According to DFT (r2SCAN), MgFe2 (space group P6_3/mmc, no. 194) has an imaginary part of the dielectric constant due to interband transitions at 3 eV of 11 and an imaginary part of the dielectric constant due to interband transitions at 5 eV of 5.2.
According to DFT (r2SCAN), Ta2Fe3Si (space group P6_3/mmc, no. 194) has an imaginary part of the dielectric constant due to interband transitions at 3 eV of 17 and an imaginary part of the dielectric constant due to interband transitions at 5 eV of 10.
According to DFT (r2SCAN), Pd4Au3Sn (space group I4/mmm, no. 139) has an imaginary part of the dielectric constant due to interband transitions at 3 eV of 9.6 and an imaginary part of the dielectric constant due to interband transitions at 5 eV of 5.7.
At the DFT (r2SCAN) level, Y2Cu3AuGe4 (space group P-4m2, no. 115) shows an imaginary part of the dielectric constant due to interband transitions at 0.5 eV of 68, an imaginary part of the dielectric constant due to interband transitions at 0.75 eV of 38, an imaginary part of the dielectric constant due to interband transitions at 1 eV of 28, an imaginary part of the dielectric constant due to interband transitions at 1.25 eV of 21, an imaginary part of the dielectric constant due to interband transitions at 1.5 eV of 21 and an imaginary part of the dielectric constant due to interband transitions at 2 eV of 20.
According to DFT (r2SCAN), Mg2IrAg (space group Fm-3m, no. 225) has an imaginary part of the dielectric constant due to interband transitions at 0.5 eV of 84, an imaginary part of the dielectric constant due to interband transitions at 0.75 eV of 38, an imaginary part of the dielectric constant due to interband transitions at 1 eV of 28, an imaginary part of the dielectric constant due to interband transitions at 1.25 eV of 26, an imaginary part of the dielectric constant due to interband transitions at 1.5 eV of 17 and an imaginary part of the dielectric constant due to interband transitions at 2 eV of 13.
According to DFT (r2SCAN), MgMnCu4In2 (space group P4/mmm, no. 123) has an imaginary part of the dielectric constant due to interband transitions at 0.5 eV of 53, an imaginary part of the dielectric constant due to interband transitions at 0.75 eV of 27, an imaginary part of the dielectric constant due to interband transitions at 1 eV of 20, an imaginary part of the dielectric constant due to interband transitions at 1.25 eV of 17, an imaginary part of the dielectric constant due to interband transitions at 1.5 eV of 16 and an imaginary part of the dielectric constant due to interband transitions at 2 eV of 18.
At the DFT (r2SCAN) level, Sc3Ta2WC6 (space group C2/m, no. 12) shows an imaginary part of the dielectric constant due to interband transitions at 0.5 eV of 17, an imaginary part of the dielectric constant due to interband transitions at 0.75 eV of 13, an imaginary part of the dielectric constant due to interband transitions at 1 eV of 11, an imaginary part of the dielectric constant due to interband transitions at 1.25 eV of 12, an imaginary part of the dielectric constant due to interband transitions at 1.5 eV of 16 and an imaginary part of the dielectric constant due to interband transitions at 2 eV of 17.
At the DFT (r2SCAN) level, Cu2PdSi (space group Cmcm) shows an imaginary part of the dielectric constant due to interband transitions at 0.5 eV of 43, an imaginary part of the dielectric constant due to interband transitions at 0.75 eV of 44, an imaginary part of the dielectric constant due to interband transitions at 1 eV of 44, an imaginary part of the dielectric constant due to interband transitions at 1.25 eV of 42, an imaginary part of the dielectric constant due to interband transitions at 1.5 eV of 34 and an imaginary part of the dielectric constant due to interband transitions at 2 eV of 18.
At the DFT (r2SCAN) level, KAu4Sn6 (space group Fddd, no. 70) shows an imaginary part of the dielectric constant due to interband transitions at 0.5 eV of 92, an imaginary part of the dielectric constant due to interband transitions at 0.75 eV of 59, an imaginary part of the dielectric constant due to interband transitions at 1 eV of 39, an imaginary part of the dielectric constant due to interband transitions at 1.25 eV of 33, an imaginary part of the dielectric constant due to interband transitions at 1.5 eV of 31 and an imaginary part of the dielectric constant due to interband transitions at 2 eV of 23.
At the DFT (r2SCAN) level, Hf6C3ON2 (space group C2/m, no. 12) shows an imaginary part of the dielectric constant due to interband transitions at 3 eV of 3.6 and an imaginary part of the dielectric constant due to interband transitions at 5 eV of 6.0.
According to DFT (r2SCAN), ScMgSi (space group I4/mmm, no. 139) has an imaginary part of the dielectric constant due to interband transitions at 0.5 eV of 26, an imaginary part of the dielectric constant due to interband transitions at 0.75 eV of 27, an imaginary part of the dielectric constant due to interband transitions at 1 eV of 25, an imaginary part of the dielectric constant due to interband transitions at 1.25 eV of 22, an imaginary part of the dielectric constant due to interband transitions at 1.5 eV of 19 and an imaginary part of the dielectric constant due to interband transitions at 2 eV of 19.
At the DFT (r2SCAN) level, Sc2N (space group R-3m, no. 166) shows an imaginary part of the dielectric constant due to interband transitions at 3 eV of 5.5 and an imaginary part of the dielectric constant due to interband transitions at 5 eV of 6.1.